DFT results

Within rev-vdW-DF2, MgZnAl [I4mm, #107] is found to have an electronic DOS in a window of about ±0.2 eV centered on the Fermi energy of 0.320 states/eV per atom and an average band velocity magnitude at E_F of 12.06 10⁵ m/s.
Within LDA, TiMo3Si2C6 [P3m1, #156] (-0.75% [0001] uniaxial strain) is found to have an electronic DOS in a window of about ±0.4 eV centered on the Fermi energy of 0.439 states/eV per atom.